Calculations on neutral antisite Se on the Te sublattice (Se(Te)) (site 1 of 4) in a sheet of BiSbTe2Se (20-atom supercell, referenced to the pure elements) with LAK (remark: doubtful: it includes the strain energy of another functional's geometry) yield an E_f of -0.23 eV.

Calculations on the (11-20) face of Y4C2Te (space group R-3m, #166) (film thickness 3.7 Å) with PET-MAD-S 1.6 (machine-learned potential) yield a surface energy of 0.82 J/m^2.

Calculations on a neutral missing P atom (V(P)) (site 1 of 5) in Ga3Al5P5As3 (space group Cm, #8) (32-atom supercell) with PBEsol+D3(BJ) yield a computed occupied-unoccupied gap of 0.000 eV.

With DFT-PBEsol, we obtain for Rh4NiZnIn2 (space group P4/mmm) a DOS near EF (about ±0.4 eV) of 0.739 states/eV per atom, a DOS spin polarization near EF of -34.88 %, a GH of 66.52 GPa, an isotropic Young's modulus in the Voigt–Reuss–Hill (VRH) scheme of 179.1 GPa, a C11 of 310.8 GPa and a C12 of 99.91 GPa.

With DFT-PBEsol, we obtain for the (010) face of NbPdSi (niobium palladium silicide) (space group Pnma, #62) (film thickness 3.7 Å) a surface energy of 2.35 J/m^2.

Calculations on the (010) surface of Ti4Fe2As3 (space group Amm2) (22.1 Å film) with SOGGA (remark: doubtful) yield a DOS near EF (about ±0.2 eV) of 0.808 states/eV per atom, a DOS spin polarization near EF of -22.07 % and a max. atomic spin moment ms of 2.584 μB.

Calculations on a (110)-oriented film of MoRu3Si2 (molybdenum ruthenium silicide) (around 8 Å in thickness, indices relative to the ordered structure's axes, outermost Ru exchanged for Co) with DFT-HSE06 yield a computed energy gap of 0.00 eV.

Calculations on Zn at the Si position (Zn(Si)) in CaLa2Si2 (calcium lanthanum silicide) (space group P4/mbm, #127) (1 out of 12) with SG4 yield a substitution energy of 1.47 eV.